With HSE, we obtain for Cs2PtCl2Br2 (Pmm2) a calculated bandgap of 3.37 eV.

With GGA-PBEsol, we obtain for V₂MoRu (Fm3̄m, #225) (on the lattice of Nb2MoRu) (remark: doubtful) a Fermi-surface average of v_F of 2.281 10⁵ m/s.

With MACE-MPA-0 (machine-learned potential), we obtain for CoCuSn₄ (P4/mmm, #123) an arithmetic mean of the Voigt and Reuss shear moduli of 21.38 GPa, a VRH Young's modulus of 58.06 GPa, a c11 of 102.3 GPa, a c12 of 66.21 GPa, a c13 of 42.43 GPa and a c33 of 108.6 GPa.

With CAM-B3LYP, we obtain for K₂MgTe₂ (Ibam, #72) (on the lattice of K2CdTe2) a calculated E_g^dir of 5.789 eV.

With HSE06+BSE, we obtain for Ruddlesden-Popper Ba2ZrO4 (I4/mmm) (at 9 GPa) a 589 nm refractive index with excitonic contributions included of 2.178.

With GGA-PBEsol, we obtain for Zr₃Pd₄Bi₃As (I222, #23) a directionally averaged hole effective mass (harmonic mean) of 0.456 m_0, an arithmetic mean of the Voigt and Reuss shear moduli of 38.12 GPa, a VRH Young's modulus of 102.1 GPa, a maximum zone-centre phonon frequency ω_max of the modelled cell of 215.8 cm-1, a Zr₃Pd₄As₄–Zr₃Pd₄Bi₄ mixing energy (I4̄2m endmembers as reference) of 28.52 meV/atom and a Poisson's ratio (Hill) of 0.340.

With r2SCAN+D3(BJ)-ATM+SOC, we obtain for delafossite LaCuO₂ (R3̄m, #166) (-2.4% biaxial strain in the (0001) plane) a total energy per atom referenced to zero strain of 11.54 meV/atom and a ⟨σ_∥⟩ (tension positive) of -4.378 GPa.

With GGA-PBEsol, we obtain for BaCa₂Mg₆Sb₆ (P3̄1m, #162) an atomic volume of 29.2 Å³/atom.

Calculations on Ni2Si3 (P63/mmc) with HSE yield a heat of formation of -0.40 eV/atom.

With r²SCAN, we obtain for CoPtAl₂ (Pmc2₁, #26) (on the lattice of CoCuAl2) an average nearest-neighbour interatomic distance of 2.426 angstrom and a ⟨d_NN⟩ (Pt site, 11-fold coordination) of 2.621 angstrom.

With r2SCANh, we obtain for CsKBi₂O₄ (C2, #5) a calculated bandgap of 3.16 eV.

Calculations on InAl₂Ga₂PAs₄ (Cm, #8) with GGA-PBEsol yield a heat of formation of -0.35 eV/atom.

With r²SCAN, we obtain for BaSr₂Zn₃O₆ (C2, #5) (at 6 GPa) (remark: without LO-TO splitting) a highest phonon wavenumber at q = 0 (without LO–TO splitting) of 697 cm-1.

Calculations on ordered In₀.₈Ga₀.₂As (Imm2, #44) with AM05 (remark: doubtful: it includes the strain energy of another functional's geometry) yield a heat of formation of -0.23 eV/atom.

With HSE, we obtain for PdCu₂ (Fd3̄m, #227) a near-Fermi-level density of states (DOS, window half-width ≈ 0.2 eV) of 0.241 states/eV per atom.

Calculations on Zr₂AgGa (Fm3̄m, #225) with GGA-PBEsol yield an arithmetic mean of the Voigt and Reuss shear moduli of 26.66 GPa, a VRH Young's modulus of 74.64 GPa, a c11 of 132.7 GPa, a c12 of 120.0 GPa, a c44 of 61.83 GPa and a Poisson's ratio (Hill) of 0.400.

With r²SCAN, we obtain for B2CTe (I-42d) (remark: without LO-TO splitting) a highest phonon wavenumber at q = 0 (without LO–TO splitting) of 860 cm-1.

With r²SCAN, we obtain for rock salt CdS (-0.5% uniaxial strain along [110]) a mass density of 5.908 g/cm3, an average nearest-neighbour interatomic distance of 2.725 angstrom, a shortest center-to-vertex distance in the S coordination polyhedron of 2.725 angstrom, a maximum first-shell S–neighbour separation r_max of 2.733 angstrom and a strain averaged over the two transverse directions of 0.150 %. As measured, unstrained CdS (P63mc) has a density of 4.8 g/cm³ (Ag-activated scintillator).

With GGA-PBEsol, we obtain for CrRu₅ (Cmmm, #65) an atomic volume of 13.1 Å³/atom.

With PET-OMAD-S (machine-learned potential), we obtain for MgRh₃B (P6₃/mmc, #194) a heat of formation of -0.41 eV/atom.

Calculations on TiGaAs (P4/nmm) with PET-OMat-S (machine-learned potential) yield a bulk modulus of 102 GPa.

With LAK, we obtain for AlInGaBSb₂As₂ (Pm, #6) (remark: doubtful: it includes the strain energy of another functional's geometry) a heat of formation of -0.07 eV/atom.

Calculations on Fe₂Co₄AlGaC₂ (I4/mmm, #139) with MACE-MPA-0 (machine-learned potential) yield an atomic volume of 10.5 Å³/atom.

With r²SCAN, we obtain for TiNb₅N₃ (Cm, #8) an electron-phonon coupling constant λ of 0.330 and a mean free path l_e of conduction electrons at 300 K of 6.940 nm.